DFT results

With transition-state theory on HSE06-D3(BJ)//r2SCAN+rVV10, we obtain for the reaction Si-H* + SiHCl3 → Si-Cl* + SiH2Cl2 (ligand's swap with surface hydrogen) on (2×1) dimer reconstruction of silicon (100) bearing one chemisorbed hydrogen atom on each dimer atom (1.18 nm² cell) (remark: not checked against measurements) a log10 of the rate of crossing the barrier in s⁻¹ (from the gas at 1 Torr, per free site, 100 °C) of -14.5, a log10 of the rate of crossing the barrier in s⁻¹ (from the gas at 1 Torr, per free site, 200 °C) of -11.1, a log10 of the rate of crossing the barrier in s⁻¹ (from the gas at 1 Torr, per free site, 300 °C) of -8.9, a log10 of the rate of crossing the barrier in s⁻¹ (from the gas at 1 Torr, per free site, 400 °C) of -7.3, a log10 of the rate constant of crossing the barrier in s⁻¹ (from the adsorbed state, 100 °C) of -8.7 and a log10 of the rate constant of crossing the barrier in s⁻¹ (from the adsorbed state, 200 °C) of -4.2.
With transition-state theory on HSE06-D3(BJ)//r2SCAN+rVV10, we obtain for the etch step (*O)2SiF2 + HF(g) → (*O)SiF3 + *OH (HF breaking the Si-O back bond; once the site has reacted with 1 HF) on a-SiO2 with a free-OH surface coverage of 1.4 groups/nm² (at the Si that starts bonded to F at 1.58, F at 1.58, O at 1.59 and O at 1.60 Å, whose 1.60 Å bond breaks, 1.45 nm² cell) (remark: r2SCAN+rVV10 missed its lab check on barriers; one patch of a glass that a learned potential made; one site of one small amorphous model; the surface is metastable, as it has a lower form) a log10 of the rate of crossing the barrier in s⁻¹ (from the gas at 1 Torr, per free site, 25 °C) of -7.0, a log10 of the rate of crossing the barrier in s⁻¹ (from the gas at 1 Torr, per free site, 250 °C) of -3.0, a log10 of the rate of crossing the barrier in s⁻¹ (from the gas at 1 Torr, per free site, 600 °C) of -0.8, a log10 of the rate constant of crossing the barrier in s⁻¹ (from the adsorbed state, 25 °C) of -3.3, a log10 of the rate constant of crossing the barrier in s⁻¹ (from the adsorbed state, 250 °C) of 3.3 and a log10 of the rate constant of crossing the barrier in s⁻¹ (from the adsorbed state, 600 °C) of 6.8.